When Y2ThFe4Rh2Ge2Si4 [I4/mmm, #139] is calculated with r²SCAN, the net magnetic moment is 0.70 μB per atom.

When SiP2O7 [P63/m] is calculated with r²SCAN, the net magnetic moment is 0.00 μB per atom.

When rocksalt barium sulfide [Fm-3m, #225] is calculated with r²SCAN+rVV10, the net magnetic moment is 0.00 μB per atom.

When Hf3GeC2 [P63/mmc] is calculated with r²SCAN, the net magnetic moment is 0.00 μB per atom.

When Ca3TbAlTi3O12 [Ia-3, #206] is calculated with B3LYP (remark: 4f moments left out), the net magnetic moment is 0.00 μB per atom.

When SrMn3O4 [P-43m] is calculated with r²SCAN+U, the net magnetic moment is 0.00 μB per atom.

We ran r²SCAN+rVV10 on HgAs4 [P21/c, #14] and found that its net magnetic moment is 0.00 μB per atom.

When CoGaNbO6 [P2/c, #13] is calculated with r²SCAN+U, the net magnetic moment is 0.00 μB per atom.

We ran r²SCAN on AlWN3 [R-3] and found that its net magnetic moment is 0.00 μB per atom.

When LiCa4La6V6O26 [P-3, #147] is calculated with r²SCAN (remark: the magnetic order is undecided), the net magnetic moment is 0.12 μB per atom.

When PtScO4 [I41md, #109] is calculated with r²SCAN, the net magnetic moment is 0.17 μB per atom.

When CuAgC [P63/mmc, #194] is calculated with r²SCAN, the net magnetic moment is 0.00 μB per atom.

When MnInMoO4 [Imma, #74] is calculated with r²SCAN+U, the net magnetic moment is 0.00 μB per atom.

When Mo2Te3 [R-3, #148] is calculated with r²SCAN+rVV10, the net magnetic moment is 0.00 μB per atom.

When Mn10C2N3 [I41md, #109] is calculated with r²SCAN+rVV10, the net magnetic moment is 0.25 μB per atom.

When Sc3Si [Cmcm, #63] is calculated with r²SCAN, the net magnetic moment is 0.00 μB per atom.

We ran r²SCAN+rVV10 on AuGeSe3 [Pbcn, #60] and found that its net magnetic moment is 0.00 μB per atom.

We ran r²SCAN on Zr2CuGe2 [C2/m, #12] and found that its net magnetic moment is 0.00 μB per atom.

We ran r²SCAN on Mn3IrH [P-4m2, #115] and found that its net magnetic moment is 0.00 μB per atom.

When Ca4As6O19 [I23, #197] is calculated with r²SCAN, the net magnetic moment is 0.00 μB per atom.

We ran r²SCAN on Y3Ni6N [Cm, #8] (remark: the magnetic order is undecided) and found that its net magnetic moment is 0.16 μB per atom.

We ran r²SCAN+rVV10 on Y3AlSb4 [P2/m, #10] and found that its net magnetic moment is 0.00 μB per atom.

When MgSi [P21/m, #11] is calculated with r²SCAN, the net magnetic moment is 0.00 μB per atom.

We ran r²SCAN on Ga2SiO5 [Cmc21, #36] and found that its net magnetic moment is 0.00 μB per atom.